Relaxed structures from a DFT study of InMe3 adsorbed on fluorinated monoclinic ZrO2(001), with 7.5 bridging F per nm²

They can include metastable forms and reference structures, such as a clean host or a free molecule. Learned potentials proposed many of the starting structures, and made any amorphous part.

A slab (C3F16H9InO56Zr32), relaxed in r2SCAN+rVV10 with the first 28 atoms held:
117
Lattice="10.2553 0 0 0 10.4642 0 0 0 31" pbc="T T F"
F 4.083 1.177 5
F 9.21 1.177 5.001
F 4.082 6.41 5.001
F 9.21 6.41 5
O 4.286 3.775 5.25
O 9.414 3.775 5.249
O 4.287 9.007 5.25
O 9.413 9.007 5.25
F 1.43 0.992 5.605
F 6.557 0.99 5.606
F 1.429 6.222 5.605
F 6.558 6.223 5.606
Zr 3.063 4.962 6.159
Zr 8.192 4.962 6.159
Zr 3.063 10.194 6.159
Zr 8.191 10.194 6.16
Zr 0.015 2.413 6.381
Zr 5.142 2.413 6.381
Zr 0.015 7.645 6.381
Zr 5.143 7.645 6.382
O 1.687 3.578 6.772
O 6.816 3.578 6.772
O 1.687 8.81 6.772
O 6.815 8.811 6.773
O 3.662 1.249 7.48
O 8.789 1.249 7.48
O 3.662 6.481 7.479
O 8.79 6.48 7.48
O 4.071 3.917 7.792
O 9.2 3.919 7.793
O 4.067 9.153 7.803
O 9.204 9.151 7.794
O 0.895 1.598 8.28
O 6.014 1.603 8.284
O 0.891 6.834 8.276
O 6.021 6.831 8.276
Zr 2.496 2.801 8.705
Zr 7.621 2.798 8.698
Zr 2.486 8.039 8.71
Zr 7.623 8.034 8.7
Zr 4.762 0.23 9.139
Zr 9.908 0.223 9.139
Zr 4.765 5.46 9.128
Zr 9.889 5.462 9.129
O 1.286 4.245 9.488
O 6.409 4.237 9.494
O 1.297 9.479 9.514
O 6.42 9.488 9.478
O 3.192 1.333 10.106
O 8.329 1.333 10.087
O 3.195 6.567 10.085
O 8.323 6.565 10.084
O 3.653 3.874 10.382
O 8.772 3.885 10.381
O 3.656 9.123 10.411
O 8.789 9.113 10.38
O 0.436 0.968 10.999
O 5.554 0.96 11.001
O 0.441 6.212 10.971
O 5.552 6.194 10.978
Zr 2.096 5 11.323
Zr 7.203 4.983 11.338
Zr 7.216 10.212 11.333
Zr 2.111 10.238 11.39
Zr 4.341 2.408 11.792
Zr 9.457 2.413 11.758
Zr 4.356 7.659 11.776
Zr 9.498 7.657 11.765
O 6.011 8.784 12.133
O 0.817 3.624 12.166
O 5.955 3.6 12.197
O 0.868 8.83 12.188
O 2.754 1.331 12.744
O 7.867 1.294 12.687
O 2.767 6.548 12.687
O 7.916 6.523 12.678
O 3.187 3.99 12.956
O 8.316 3.964 12.981
O 3.231 9.24 13.048
O 8.346 9.2 12.971
O 10.23 1.683 13.686
O 5.17 6.845 13.686
O 0.024 6.894 13.711
O 5.111 1.674 13.758
Zr 1.665 2.822 14.013
Zr 6.86 7.992 14.046
Zr 6.824 2.802 14.091
Zr 1.721 8.033 14.083
Zr 8.893 0.264 14.313
Zr 3.782 5.495 14.311
Zr 8.914 5.492 14.314
Zr 3.803 0.29 14.518
F 5.426 9.368 14.695
F 0.305 4.253 14.844
F 0.293 9.491 14.818
F 5.423 4.239 14.867
O 7.684 1.453 15.245
O 2.565 6.662 15.242
O 7.7 6.667 15.242
O 2.332 1.427 15.283
F 2.769 3.989 15.414
F 7.871 9.269 15.445
F 7.902 4.034 15.465
F 2.715 9.233 15.518
H 5.711 0.715 16.209
C 4.85 0.462 16.84
H 4.917 9.859 17.055
H 0.691 10.1 17.392
In 2.787 1.355 17.478
H 4.112 3.714 17.747
H 5.145 0.977 17.765
H 2.394 4.012 18.054
C 1.471 10.249 18.139
C 3.219 3.326 18.235
H 2.031 9.318 18.226
H 1.009 0.022 19.096
H 3.399 3.267 19.31

A slab (C3F16H9InO56Zr32), relaxed in r2SCAN+rVV10 with the first 28 atoms held:
117
Lattice="10.2553 0 0 0 10.4642 0 0 0 31" pbc="T T F"
F 4.083 1.177 5
F 9.21 1.177 5.001
F 4.082 6.41 5.001
F 9.21 6.41 5
O 4.286 3.775 5.25
O 9.414 3.775 5.249
O 4.287 9.007 5.25
O 9.413 9.007 5.25
F 1.43 0.992 5.605
F 6.557 0.99 5.606
F 1.429 6.222 5.605
F 6.558 6.223 5.606
Zr 3.063 4.962 6.159
Zr 8.192 4.962 6.159
Zr 3.063 10.194 6.159
Zr 8.191 10.194 6.16
Zr 0.015 2.413 6.381
Zr 5.142 2.413 6.381
Zr 0.015 7.645 6.381
Zr 5.143 7.645 6.382
O 1.687 3.578 6.772
O 6.816 3.578 6.772
O 1.687 8.81 6.772
O 6.815 8.811 6.773
O 3.662 1.249 7.48
O 8.789 1.249 7.48
O 3.662 6.481 7.479
O 8.79 6.48 7.48
O 4.071 3.919 7.793
O 9.2 3.917 7.792
O 4.075 9.151 7.794
O 9.196 9.152 7.803
O 0.887 1.602 8.283
O 6.022 1.599 8.28
O 0.894 6.831 8.276
O 6.018 6.835 8.277
Zr 2.493 2.798 8.698
Zr 7.624 2.801 8.704
Zr 2.495 8.033 8.7
Zr 7.614 8.039 8.71
Zr 4.78 0.223 9.139
Zr 9.89 0.229 9.14
Zr 4.761 5.462 9.129
Zr 9.893 5.46 9.128
O 1.282 4.237 9.494
O 6.414 4.245 9.488
O 1.292 9.487 9.479
O 6.425 9.479 9.513
O 3.201 1.332 10.087
O 8.32 1.332 10.106
O 3.195 6.564 10.084
O 8.323 6.567 10.085
O 3.644 3.885 10.381
O 8.78 3.874 10.381
O 3.661 9.112 10.38
O 8.784 9.122 10.411
O 0.426 0.959 11.002
O 5.563 0.967 10.999
O 0.424 6.193 10.979
O 5.568 6.211 10.972
Zr 2.075 4.982 11.338
Zr 7.223 4.999 11.323
Zr 2.088 10.211 11.333
Zr 7.239 10.237 11.39
Zr 4.329 2.412 11.758
Zr 9.468 2.407 11.792
Zr 4.37 7.656 11.765
Zr 9.483 7.658 11.777
O 0.883 8.783 12.135
O 0.827 3.599 12.197
O 5.945 3.623 12.166
O 5.997 8.829 12.187
O 2.739 1.293 12.687
O 7.881 1.331 12.743
O 2.787 6.522 12.678
O 7.895 6.547 12.687
O 3.189 3.963 12.981
O 8.314 3.99 12.955
O 3.218 9.2 12.971
O 8.358 9.24 13.048
O 5.1 1.685 13.687
O 0.04 6.847 13.688
O 5.151 6.894 13.712
O 10.236 1.675 13.759
Zr 6.792 2.82 14.013
Zr 1.732 7.992 14.047
Zr 1.697 2.801 14.091
Zr 6.849 8.03 14.082
Zr 3.765 0.263 14.314
Zr 3.786 5.491 14.314
Zr 8.91 5.492 14.312
Zr 8.929 0.289 14.518
F 0.302 9.372 14.699
F 5.437 4.255 14.843
F 5.423 9.492 14.816
F 0.3 4.242 14.865
O 2.554 1.45 15.245
O 2.57 6.664 15.242
O 7.688 6.656 15.242
O 7.449 1.417 15.28
F 7.905 3.979 15.414
F 2.748 9.266 15.446
F 2.778 4.03 15.465
F 7.848 9.225 15.516
H 0.565 0.734 16.208
C 9.964 0.472 16.842
H 10.053 9.871 17.064
H 5.804 10.025 17.394
In 7.877 1.313 17.478
H 10.25 1 17.763
H 9.137 3.703 17.806
H 7.401 3.957 18.04
C 6.596 10.173 18.128
H 7.172 9.25 18.19
C 8.234 3.291 18.255
H 6.148 10.388 19.097
H 8.368 3.234 19.337

A slab (C3F16H9InO56Zr32), relaxed in r2SCAN+rVV10 with the first 28 atoms held:
117
Lattice="10.2553 0 0 0 10.4642 0 0 0 31" pbc="T T F"
F 4.083 1.177 5
F 9.21 1.177 5.001
F 4.082 6.41 5.001
F 9.21 6.41 5
O 4.286 3.775 5.25
O 9.414 3.775 5.249
O 4.287 9.007 5.25
O 9.413 9.007 5.25
F 1.43 0.992 5.605
F 6.557 0.99 5.606
F 1.429 6.222 5.605
F 6.558 6.223 5.606
Zr 3.063 4.962 6.159
Zr 8.192 4.962 6.159
Zr 3.063 10.194 6.159
Zr 8.191 10.194 6.16
Zr 0.015 2.413 6.381
Zr 5.142 2.413 6.381
Zr 0.015 7.645 6.381
Zr 5.143 7.645 6.382
O 1.687 3.578 6.772
O 6.816 3.578 6.772
O 1.687 8.81 6.772
O 6.815 8.811 6.773
O 3.662 1.249 7.48
O 8.789 1.249 7.48
O 3.662 6.481 7.479
O 8.79 6.48 7.48
O 4.071 3.917 7.794
O 9.2 3.918 7.793
O 4.068 9.152 7.801
O 9.202 9.151 7.797
O 0.894 1.597 8.28
O 6.019 1.599 8.278
O 0.893 6.832 8.275
O 6.022 6.83 8.273
Zr 2.494 2.801 8.705
Zr 7.622 2.798 8.7
Zr 2.487 8.038 8.709
Zr 7.621 8.033 8.701
Zr 4.765 0.229 9.135
Zr 9.903 0.225 9.141
Zr 4.763 5.462 9.128
Zr 9.892 5.461 9.128
O 1.285 4.243 9.493
O 6.408 4.237 9.493
O 1.291 9.475 9.512
O 6.419 9.482 9.487
O 3.197 1.333 10.096
O 8.326 1.333 10.097
O 3.196 6.569 10.087
O 8.326 6.565 10.081
O 3.65 3.881 10.387
O 8.775 3.884 10.379
O 3.656 9.122 10.406
O 8.785 9.116 10.388
O 0.436 0.971 10.997
O 5.564 0.97 10.987
O 0.441 6.214 10.974
O 5.561 6.206 10.967
Zr 2.089 4.991 11.338
Zr 7.211 4.993 11.328
Zr 7.213 10.215 11.339
Zr 2.108 10.234 11.38
Zr 4.341 2.407 11.782
Zr 9.469 2.418 11.768
Zr 4.35 7.652 11.775
Zr 9.503 7.662 11.768
O 6 8.796 12.147
O 0.818 3.619 12.175
O 5.957 3.615 12.194
O 0.856 8.845 12.198
O 2.765 1.325 12.714
O 7.864 1.299 12.72
O 2.765 6.543 12.691
O 7.919 6.53 12.676
O 3.186 3.981 12.976
O 8.318 3.971 12.971
O 3.216 9.229 13.036
O 8.345 9.21 12.986
O 5.134 1.664 13.714
O 10.226 1.676 13.701
O 5.177 6.819 13.671
O 0.033 6.899 13.711
Zr 6.842 7.993 14.046
Zr 1.676 2.808 14.068
Zr 6.815 2.818 14.053
Zr 1.724 8.043 14.094
Zr 8.899 0.265 14.33
Zr 3.775 5.49 14.319
Zr 8.922 5.504 14.309
Zr 3.761 0.308 14.474
F 5.365 9.3 14.729
F 0.268 9.484 14.84
F 5.426 4.227 14.858
F 0.305 4.26 14.855
O 2.366 1.417 15.242
O 2.569 6.678 15.245
O 7.716 6.686 15.241
O 7.697 1.49 15.306
F 7.895 4.042 15.435
F 7.806 9.307 15.444
F 2.793 4.003 15.459
F 2.722 9.261 15.525
H 5.536 0.302 16.053
H 4.643 1.909 16.35
C 5.039 0.974 16.745
H 4.342 0.474 17.412
In 7.026 1.556 17.635
H 6.421 4.236 17.632
H 9.348 0.116 17.765
H 7.998 9.472 18.049
C 8.386 -0.001 18.273
C 7.051 3.622 18.275
H 8.062 4.027 18.261
H 8.575 0.08 19.343
H 6.67 3.676 19.296

A slab (C3F16H9InO56Zr32), relaxed in r2SCAN+rVV10 with the first 28 atoms held:
117
Lattice="10.2553 0 0 0 10.4642 0 0 0 31" pbc="T T F"
F 4.083 1.177 5
F 9.21 1.177 5.001
F 4.082 6.41 5.001
F 9.21 6.41 5
O 4.286 3.775 5.25
O 9.414 3.775 5.249
O 4.287 9.007 5.25
O 9.413 9.007 5.25
F 1.43 0.992 5.605
F 6.557 0.99 5.606
F 1.429 6.222 5.605
F 6.558 6.223 5.606
Zr 3.063 4.962 6.159
Zr 8.192 4.962 6.159
Zr 3.063 10.194 6.159
Zr 8.191 10.194 6.16
Zr 0.015 2.413 6.381
Zr 5.142 2.413 6.381
Zr 0.015 7.645 6.381
Zr 5.143 7.645 6.382
O 1.687 3.578 6.772
O 6.816 3.578 6.772
O 1.687 8.81 6.772
O 6.815 8.811 6.773
O 3.662 1.249 7.48
O 8.789 1.249 7.48
O 3.662 6.481 7.479
O 8.79 6.48 7.48
O 4.069 3.92 7.799
O 9.201 3.918 7.799
O 4.069 9.15 7.796
O 9.2 9.151 7.794
O 0.894 1.598 8.273
O 6.02 1.6 8.277
O 0.895 6.829 8.277
O 6.018 6.834 8.28
Zr 2.488 2.804 8.707
Zr 7.62 2.802 8.703
Zr 2.492 8.033 8.706
Zr 7.622 8.031 8.701
Zr 4.764 0.229 9.131
Zr 9.893 0.231 9.131
Zr 4.766 5.462 9.134
Zr 9.9 5.459 9.139
O 1.288 4.24 9.51
O 6.421 4.254 9.486
O 1.284 9.474 9.498
O 6.411 9.471 9.493
O 3.197 1.337 10.087
O 8.327 1.336 10.085
O 3.199 6.567 10.093
O 8.329 6.567 10.088
O 3.655 3.888 10.4
O 8.784 3.888 10.399
O 3.651 9.116 10.392
O 8.778 9.119 10.384
O 0.444 0.987 10.973
O 5.557 0.965 10.979
O 0.442 6.211 10.988
O 5.56 6.197 10.993
Zr 7.213 4.982 11.346
Zr 2.09 10.225 11.345
Zr 7.21 10.218 11.337
Zr 2.103 5 11.366
Zr 4.35 2.42 11.77
Zr 9.494 2.424 11.772
Zr 4.351 7.649 11.782
Zr 9.475 7.652 11.766
O 6.001 3.557 12.144
O 0.845 3.621 12.2
O 5.968 8.838 12.191
O 0.825 8.856 12.187
O 2.772 1.311 12.694
O 7.909 1.291 12.682
O 7.888 6.527 12.691
O 2.77 6.552 12.707
O 3.215 3.996 13.018
O 8.33 3.965 13.017
O 3.195 9.217 12.988
O 8.326 9.195 12.983
O 5.161 1.625 13.696
O 0.036 1.651 13.695
O 5.129 6.911 13.723
O 10.248 6.902 13.702
Zr 1.714 2.805 14.085
Zr 6.836 2.754 14.057
Zr 1.691 8.042 14.078
Zr 6.83 8.04 14.085
Zr 3.776 0.263 14.342
Zr 8.932 0.257 14.312
Zr 8.91 5.508 14.324
Zr 3.765 5.537 14.417
F 5.435 4.198 14.717
F 5.439 9.482 14.849
F 0.269 4.228 14.861
F 0.312 9.484 14.865
O 2.539 1.44 15.245
O 7.755 1.47 15.238
O 2.421 6.66 15.244
O 7.687 6.686 15.25
F 2.743 4.019 15.494
F 7.817 4.065 15.524
F 2.79 9.246 15.472
F 7.899 9.28 15.463
H 5.46 6.2 16.071
H 4.896 2.358 16.566
H 4.064 5.286 16.865
C 5.006 5.827 16.994
H 6.298 1.54 17.328
C 5.573 2.345 17.427
In 6.486 4.315 17.63
H 4.811 6.687 17.632
H 8.625 5.878 18.241
H 4.949 2.156 18.304
H 9.103 4.17 18.39
C 8.318 4.897 18.604
H 8.193 4.958 19.686

A slab (C3F16H9InO56Zr32), relaxed in r2SCAN+rVV10 with the first 28 atoms held:
117
Lattice="10.2553 0 0 0 10.4642 0 0 0 31" pbc="T T F"
F 4.083 1.177 5
F 9.21 1.177 5.001
F 4.082 6.41 5.001
F 9.21 6.41 5
O 4.286 3.775 5.25
O 9.414 3.775 5.249
O 4.287 9.007 5.25
O 9.413 9.007 5.25
F 1.43 0.992 5.605
F 6.557 0.99 5.606
F 1.429 6.222 5.605
F 6.558 6.223 5.606
Zr 3.063 4.962 6.159
Zr 8.192 4.962 6.159
Zr 3.063 10.194 6.159
Zr 8.191 10.194 6.16
Zr 0.015 2.413 6.381
Zr 5.142 2.413 6.381
Zr 0.015 7.645 6.381
Zr 5.143 7.645 6.382
O 1.687 3.578 6.772
O 6.816 3.578 6.772
O 1.687 8.81 6.772
O 6.815 8.811 6.773
O 3.662 1.249 7.48
O 8.789 1.249 7.48
O 3.662 6.481 7.479
O 8.79 6.48 7.48
O 4.071 3.919 7.797
O 9.201 3.92 7.794
O 4.069 9.151 7.8
O 9.2 9.15 7.797
O 0.893 1.6 8.279
O 6.019 1.599 8.277
O 0.891 6.834 8.278
O 6.02 6.832 8.278
Zr 2.493 2.803 8.706
Zr 7.62 2.801 8.699
Zr 2.49 8.035 8.707
Zr 7.622 8.031 8.703
Zr 4.765 0.23 9.133
Zr 9.9 0.225 9.135
Zr 4.764 5.462 9.134
Zr 9.894 5.461 9.133
O 6.413 4.246 9.491
O 1.291 4.25 9.492
O 1.292 9.475 9.504
O 6.413 9.473 9.494
O 3.198 1.334 10.091
O 8.328 1.334 10.085
O 3.196 6.569 10.089
O 8.326 6.567 10.088
O 3.653 3.885 10.395
O 8.777 3.885 10.38
O 3.656 9.119 10.404
O 8.784 9.115 10.391
O 0.436 0.966 10.989
O 5.562 0.968 10.983
O 0.437 6.206 10.987
O 5.558 6.204 10.989
Zr 2.094 4.996 11.345
Zr 7.213 4.989 11.34
Zr 7.213 10.213 11.342
Zr 2.099 10.227 11.364
Zr 4.354 2.413 11.778
Zr 9.47 2.416 11.755
Zr 4.356 7.66 11.78
Zr 9.488 7.655 11.776
O 0.839 3.6 12.158
O 5.974 3.596 12.174
O 0.857 8.833 12.193
O 5.983 8.821 12.184
O 2.769 1.313 12.702
O 7.887 1.294 12.685
O 2.776 6.547 12.698
O 7.902 6.528 12.691
O 3.19 3.992 13.001
O 8.334 3.967 12.98
O 3.216 9.229 13.025
O 8.335 9.2 12.989
O 5.135 1.658 13.704
O 10.246 1.672 13.691
O 0.014 6.903 13.72
O 5.147 6.885 13.726
Zr 1.675 2.789 14.045
Zr 6.842 2.788 14.07
Zr 1.712 8.033 14.092
Zr 6.842 8.023 14.091
Zr 8.904 0.26 14.325
Zr 3.788 5.508 14.342
Zr 8.908 5.497 14.324
Zr 3.78 0.284 14.41
F 5.44 4.225 14.798
F 0.335 4.268 14.831
F 5.441 9.446 14.817
F 0.317 9.495 14.838
O 2.434 1.427 15.231
O 7.684 1.443 15.24
O 2.518 6.645 15.248
O 7.686 6.67 15.249
F 2.818 3.966 15.498
F 7.907 4.027 15.46
F 2.772 9.239 15.504
F 7.909 9.262 15.473
H 5.225 1.345 16.103
H 3.982 0.409 17.05
C 4.717 1.22 17.068
H 5.755 4.887 17.25
H 4.181 5.74 17.215
In 3.664 3.073 17.626
H 5.522 0.915 17.739
C 4.768 4.953 17.708
H 1.005 3.586 17.921
H 1.278 1.85 18.179
C 1.655 2.849 18.397
H 4.893 5.287 18.74
H 1.609 3.011 19.475

The free adsorbate (C3H9In), relaxed in r2SCAN+rVV10:
13
C3H9In
In -0.015 -0.009 0.008
C -1.745 -1.285 0.289
H -2.216 -1.47 -0.678
H -2.483 -0.825 0.945
H -1.452 -2.251 0.702
C 1.84 -0.828 -0.765
H 1.793 -1.91 -0.877
H 2.668 -0.578 -0.1
H 2.06 -0.386 -1.739
C -0.11 2.106 0.483
H 0.389 2.698 -0.284
H -1.138 2.45 0.588
H 0.408 2.287 1.428
